Computed values

Zn2SSe (Pmc21)
functional: PBEsol
static dielectric constant ε0: 9.5

MgZn3Ag2F10 (Cm)
functional: PBEsol
static dielectric constant ε0: 8.1

NaAgGaAlO4 (I-4)
functional: PBEsol
static dielectric constant ε0: 8.3

Li8S3O (Pm-3m)
functional: PBEsol
static dielectric constant ε0: 10.2

Mg2CdZnS4 (Cm, no. 8)
functional: PBEsol
static dielectric constant ε0: 8.0

Li2AgI3 (Cmc21, no. 36)
functional: PBEsol
static dielectric constant ε0: 5.4

cesium hexafluorostannate(IV) (Cs2SnF6) (Fm-3m, no. 225)
functional: PBEsol
static dielectric constant ε0: 7.2

Al5PSb4 (Imm2, no. 44)
functional: PBEsol
remark: doubtful
static dielectric constant ε0: 13.2

Cs2PtSSe (Imm2)
functional: PBEsol
static dielectric constant ε0: 10.1

MgZn3S2TeSe (Pm)
functional: PBEsol
remark: doubtful
static dielectric constant ε0: 9.8

Fr2NaTlCl6 (Fm-3m)
functional: PBEsol
static dielectric constant ε0: 9.4

ScAl2GaO6 (R3, no. 146)
functional: PBEsol
static dielectric constant ε0: 14.5

Mg3ZnGa2P2N8 (P1, no. 1)
functional: PBEsol
static dielectric constant ε0: 9.4

Ra2TeH2 (I4/mmm, no. 139)
functional: PBEsol
static dielectric constant ε0: 13.1

Al4ZrSiO10 (Amm2, no. 38)
functional: PBEsol
static dielectric constant ε0: 16.2

Rb3NbS2Te2 (Fmm2, no. 42)
functional: PBEsol
static dielectric constant ε0: 8.1

Al4Sb3P (P-43m, no. 215)
functional: r²SCAN
remark: doubtful
static dielectric constant ε0: 11.3

YLuBiSbO8 (C2, no. 5)
functional: PBEsol
remark: doubtful
static dielectric constant ε0: 17.9

zinc metasilicate (ZnSiO3) (R3m, no. 160)
functional: PBEsol
static dielectric constant ε0: 12.7

BaCaAuO2Cl (P2/m, no. 10)
functional: r2SCAN+D3(BJ)
static dielectric constant ε0: 9.4

PbBiSbO6 (P312, no. 149)
functional: PBEsol
remark: doubtful
static dielectric constant ε0: 18.2

GaAl4P4As (Imm2, no. 44)
functional: PBEsol
remark: doubtful
static dielectric constant ε0: 11.2

HfZrSiGeO8 (I-4m2)
functional: PBEsol
static dielectric constant ε0: 13.5

Cs2Rb2AgAuP2 (C2, no. 5)
functional: PBEsol
remark: doubtful
static dielectric constant ε0: 13.2